Calculated properties

| compound | space group | functional | result |
|---|---|---|---|
| ScCoIn2 | Cmcm | r2SCAN | electrons per atom (filled shells, In 5p) 2.4; band centre from the Fermi level (filled shells, In 5p) -3.11 eV |
| SnGa$_3$Pd$_4$La$_2$ | P-4m2 | r2SCAN | electrons per atom (filled shells, La 5d) 2.0; band centre from the Fermi level (filled shells, La 5d) -2.46 eV; electrons per atom (filled shells, La 4f) 0.2; band centre from the Fermi level (filled shells, La 4f) -1.84 eV; electrons per atom (filled shells, Pd 4d) 9.3; band centre from the Fermi level (filled shells, Pd 4d) -3.45 eV |
| Al$_8$Fe$_4$Ho | I4/mmm | r2SCAN | electrons per atom (filled shells, Ho 5d) 2.5; band centre from the Fermi level (filled shells, Ho 5d) -2.61 eV; electrons per atom (filled shells, Fe 3d) 6.9; band centre from the Fermi level (filled shells, Fe 3d) -2.28 eV; electrons per atom (filled shells, Al 3p) 2.3; band centre from the Fermi level (filled shells, Al 3p) -3.84 eV |
| CsScVF6 | Imma | r2SCAN+U | electrons per atom (filled shells, F 2p) 5.7; band centre from the valence band top (filled shells, F 2p) -6.92 eV |